Computed values

Bi$_{12}$SnO$_{20}$ (I23, cubic) / HISS / lowest zone-center optical phonon frequency (negative if imaginary) 40.43 cm-1
Ca$_2$Pd (I4/mcm, tetragonal) / LDA / ΔE$_f$ -0.5 eV/atom
ordered Hf$_{0.5}$Zr$_{0.5}$Au$_2$CuZn$_2$ (C2/m, monoclinic) / HSEsol / volume 16 Å³/atom
TiMoNiAl (F$\bar{4}$3m, cubic) / SCAN / density of states within about 0.2 eV of the Fermi energy 1.162 states/eV per atom / mean Fermi speed 2.372 10⁵ m/s
Al4PAs3 (P-4m2) / r2SCAN / calculated minimum direct energy gap 1.787 eV
KPN2 (Fd-3m) / WC / calculated band gap 2.4 eV
InB$_4$N$_5$ (Imm2, orthorhombic) / MS2 / hole eff. mass (directional harmonic avg.) 1.012 m_e
CaMg$_2$P$_2$O$_8$ (R$\bar{3}$, rhombohedral) / SevenNet-0 (machine-learned potential) / lowest zone-center optical phonon frequency (negative if imaginary) -93.56 cm-1
Y$_3$Co$_2$Ga (P4/mmm, tetragonal) / HSE06 (remark: without LO-TO splitting) / maximum zone-center phonon frequency (no LO-TO splitting) 183 cm-1
SrHfNbVO$_8$ (Cm, monoclinic) / PBEsol / ΔE$_f$ -2.9 eV/atom
PbCdSnTe$_3$ (Imm2, orthorhombic) / MACE-MPA-0 (machine-learned potential) / volume 32 Å³/atom
Zr2PtNiGe2 (R3m) / HSE06 (remark: without LO-TO splitting) / maximum zone-center phonon frequency (no LO-TO splitting) 243 cm-1
ordered Cd$_{0.8}$Zn$_{0.2}$S (I$\bar{4}$m2, tetragonal) / HSE06 / calculated minimum direct energy gap 2.284 eV
TaPtCu4 (F-43m) / EAM (force field) (remark: without LO-TO splitting) / maximum zone-center phonon frequency (no LO-TO splitting) 407 cm-1
RbZnP (P6$_3$/mmc, hexagonal) / HSE06 / calculated minimum direct energy gap 1.405 eV
Rb$_2$PbZnF$_6$ (Fm$\bar{3}$m, cubic) / LAK (remark: doubtful: it includes the strain energy of another functional's geometry) / ΔE$_f$ -2.9 eV/atom
InAl$_4$GaN$_6$ (Cm, monoclinic) / PBEsol / Vickers hardness (empirical model) 15.66 GPa / polycrystalline longitudinal sound velocity 8.406 km s⁻¹ / polycrystalline transverse sound velocity 4.747 km s⁻¹ / θ$_D$ from the mean sound velocity 700.0 K
ordered Hf$_{0.2}$Ti$_{0.8}$S$_{0.8}$Se$_{1.2}$ (P3m1, trigonal) / r2SCAN+D3(BJ) / lowest zone-center optical phonon frequency (negative if imaginary) 15.36 cm-1
LaY$_3$ (P$\bar{6}$m2, hexagonal) / HSEsol / volume 34 Å³/atom
Sr$_2$AlAsO$_6$ (Fm$\bar{3}$m, cubic), uniaxial strain ∥ [111]: +2% / r2SCAN+D3(BJ)-ATM / lowest zone-center optical phonon frequency (negative if imaginary) 117.0 cm-1 / relative permittivity ε$_r$ (electronic contribution, averaged over directions) 3.818 / n$_{avg}$ (long-wavelength limit, mean over directions) 1.954 / double refraction (n$_e$ − n$_o$) 0.007
alpha-diplatinum silicide / LDA / density of states within about 0.2 eV of the Fermi energy 0.253 states/eV per atom / mean Fermi speed 10.45 10⁵ m/s
strontium arsenide (Sr$_3$As$_2$) (P$\bar{3}$m1, trigonal) / PBEsol / hole eff. mass (directional harmonic avg.) 0.254 m_e / VRH shear modulus G 17.54 GPa / VRH Young's modulus 45.30 GPa / single-crystal elastic constant C11 67.86 GPa / single-crystal elastic constant C12 31.03 GPa
CdAlSiN$_3$ (P2$_1$, monoclinic), +1.5% biaxial strain parallel to (100) / PBEsol / volume 12 Å³/atom
IrRhZnGa (F$\bar{4}$3m, cubic) / AM05 / ΔE$_f$ -0.5 eV/atom